{"formula": "BiSbTe3", "sg": "R3m, no. 160", "case": "+2.25% strain along the [1-100] axis, no transverse cell relaxation", "xc": "PET-OMat-S+D3(BJ) (machine-learned potential)", "ΔE vs. the undeformed cell [meV per atom]": 3.270, "axial stress under uniaxial loading (tensile positive) [GPa]": 1.376}
{"formula": "CsPbBr2I", "sg": "P4/mmm", "case": "+1.6% biaxial strain in the (100) plane, other dimensions held", "xc": "PBEsol", "lowest Γ-point phonon frequency excluding acoustic modes (imaginary reported as negative) [cm-1]": -30.75}